r2SCAN+rVV10 gives Sn3ZrS8 [C2/m, monoclinic] (remark: doubtful: the k-points may have missed a band edge, or a crossing of bands) a calculated E_gap of 0.40 eV.
PBEsol gives ordered NiPtGe0.5Si1.5 [Pm, monoclinic] (at 10 gigapascals) a mean atomic volume of 13.1 Å^3/atom.
HSE06@PBE predicts that wurtzite MgTe (ε_[0001] = +0.8%, uniaxial) has a calculated E_gap of 3.10 eV. Measurements on unstrained MgTe (β, wurtzite, P63mc) find a band gap of 3.49 eV (direct).
PBE gives Ti2WHfC4 [C2/m, monoclinic] a near-Fermi-level density of states (DOS, window half-width ≈ 0.2 eV) of 0.303 states/eV per atom.
GFN1-xTB (tight binding) predicts that ordered GaP0.5As0.5 [P3m1, trigonal] has a mean atomic volume of 23.2 Å^3/atom.
PBE+U predicts that TlIrEu4 [F-43m, cubic] has a mean atomic volume of 32.9 Å^3/atom.
PBEsol gives W2MnSi [Fm-3m, cubic] (remark: not the ground state) a near-Fermi-level density of states (DOS, window half-width ≈ 0.2 eV) of 0.972 states/eV per atom, a mean Fermi velocity ⟨vF⟩ of 3.660 10⁵ m/s, a DOS spin polarization near EF of 42.41 %, a c11 of 217.9 GPa, a c12 of 289.2 GPa and a c44 of 128.6 GPa.
r2SCAN+rVV10 gives GaBAsP [R3m, rhombohedral] (ε_[1-100] = +0.75%, uniaxial) an avg. transverse strain εT of -0.130 %.
PBEsol predicts that WSi2 [P6/mmm, hexagonal] has a formation energy of 0.24 eV per atom. In experiments on WSi2 (C11 tetragonal, I4/mmm), the formation enthalpy is -22 kcal/mol.
revTPSS gives ordered Sr0.5Ca0.5Hf0.5Ti0.5O3 [F-43m, cubic] (remark: doubtful: it includes the strain energy of another functional's geometry) a formation energy of -3.24 eV per atom.
WC gives CsHgSb [P63/mmc] a calculated E_gap of 0.00 eV.
PBE gives Hf2In2O7 [C2/m, monoclinic] an effective mass of electrons of 0.47 m_e.
PBE predicts that GeSiN2O [Cc, monoclinic] (remark: doubtful) has a mh* (harmonic average over directions) of 5.367 m_e.
LDA predicts that CuCo8NbTi2 [Pmm2, orthorhombic] (biaxial ε∥ = +1%, (001) plane) has a calculated E_gap of 0.00 eV.
PBE gives Al2Hf4CO [P-3m1, trigonal] a mean atomic volume of 16.2 Å^3/atom.
PBEsol predicts that a 2D form of ZrSn2S6 has a calculated smallest valence-to-conduction band gap at the same k-point of 1.028 eV.